Simulation summary

Q: What does DFT-LDA give for Ti2FeN (P63/mmc) (remark: doubtful; without LO-TO splitting)?
A: The highest Γ-point phonon frequency is 609 cm-1.

Task: estimate the PBEsol+D3(BJ) result for PICl6 (P-421m) (remark: doubtful).
Answer: electron effective mass m* 4.37 m_e

Q: What does DD-r²SCANH give for triclinic C6Cl8O4 (P-1, no. 2) (under 3 GPa)?
A: The calculated band gap is 4.9 eV.

Task: estimate the MACE-MPA-0 (machine-learned potential) result for LiGaSnSe4 (I-4).
Answer: VRH shear modulus G 13.54 GPa, aggregate Young's modulus Y (VRH) 33.51 GPa, single-crystal elastic constant C11 32.76 GPa, single-crystal elastic constant C12 8.59 GPa, single-crystal elastic constant C13 19.61 GPa and single-crystal elastic constant C33 36.59 GPa

Task: estimate the r2SCAN meta-GGA result for monoclinic ZnSiPBi (Cc, no. 9).
Answer: ΔH_f -0.1 eV per atom

Q: What does r²SCAN+rVV10 give for monoclinic MoTaSe4 (C2/m, no. 12)?
A: The D(E) averaged from about 0.2 eV below to about 0.2 eV above E_F is 0.513 states/eV per atom.

Task: estimate the DFT-LDA result for orthorhombic TaVO5 (Pmc21, no. 26) (ε_biax = +3% in the (001) plane) (remark: doubtful).
Answer: directionally averaged hole effective mass (harmonic mean) 5.604 m_e

Task: estimate the DFT-LDA result for Cu2InAlO4 (P2/m) (at 4.5 GPa).
Answer: calculated band gap 1.1 eV

Q: What does SevenNet-0 (machine-learned potential) give for orthorhombic LaCN2F (Cmcm, no. 63)?
A: The ΔH_f is -1.8 eV per atom.

Task: estimate the rVV10 result for monoclinic ordered AsSbSe1.5Te1.5 (P2/m, no. 10).
Answer: volume per atom 29 A^3/atom

Task: estimate the HSE06 hybrid DFT result for tetragonal Ti2Ag (I4/mmm, no. 139) (ε_[001] = -1.5%, uniaxial).
Answer: volume per atom 17 A^3/atom

Task: estimate the DFT (PBEsol) result for Ir3Si (I4/mcm) (+3% biaxial strain in the (001) plane).
Answer: D(E) averaged from about 0.2 eV below to about 0.2 eV above E_F 0.763 states/eV per atom, ΔE vs. the undeformed cell 34.46 meV atom⁻¹ and mean biaxial stress (tension positive) 12.21 GPa

Q: What does SevenNet-l3i5 (machine-learned potential) give for rhombohedral KPrS2 (R-3m, no. 166) ((0001) in-plane biaxial strain of +1.6%, no out-of-plane cell relaxation)?
A: The ΔE vs. the undeformed cell is 4.532 meV atom⁻¹ and the mean biaxial stress (tension positive) is 1.526 GPa.

Task: estimate the HSE06 hybrid DFT result for SrCd5P4 (P-3m1).
Answer: calculated direct gap E_g,dir 0.969 eV

Q: What does rev-vdW-DF2 give for orthorhombic PbSnTe2 (Amm2, no. 38)?
A: The calculated band gap is 0.3 eV.

Q: What does GW (G0W0@r²SCAN) give for Mg2SnSe4 (I-42m)?
A: The calculated direct gap E_g,dir is 3.359 eV.

Task: estimate the SCAN0 result for CuFeBr2I2 (P1) (-1% biaxial strain in the (010) plane).
Answer: calculated band gap 2.9 eV

Q: What does r²SCAN0 give for tetragonal CuAlSnSe4 (I-4, no. 82)?
A: The calculated band gap is 2.6 eV.
Experiment gives CuAlSnSe4 (tetragonal) a band gap of 1.9 eV.

Task: estimate the rev-vdW-DF2 result for MoPtSe3Te (Cm) (at 1.5 GPa).
Answer: volume per atom 21 A^3/atom

Task: estimate the r2SCAN meta-GGA result for monoclinic Ag8InSn2 (C2/m, no. 12).
Answer: D(E) averaged from about 0.4 eV below to about 0.4 eV above E_F 0.291 states/eV per atom

Task: estimate the RPA@r²SCAN result for rhombohedral KIrSe2 (R-3m, no. 166).
Answer: ΔH_f -0.7 eV per atom

Q: What does r2SCAN meta-GGA give for orthorhombic MnSn6 (Cmcm, no. 63) (under 3 GPa)?
A: The first-shell Mn bond distance (max.) is 3.270 Å and the volume change is -5.137 %.

Task: estimate the DFT (PBEsol) result for orthorhombic MoPd2Cu (Fmmm, no. 69) (remark: doubtful: it relaxed to a cell whose proportions differ from the given one's by over 8%).
Answer: D(E) averaged from about 0.4 eV below to about 0.4 eV above E_F 0.890 states/eV per atom

Task: estimate the DFT (PBEsol) result for UAu2 (Cmmm) (+3% biaxial strain in the (001) plane, other dimensions held).
Answer: mean nearest-neighbor separation 2.876 Å, min. Au–1NN distance 2.852 Å and first-shell Au bond distance (max.) 3.210 Å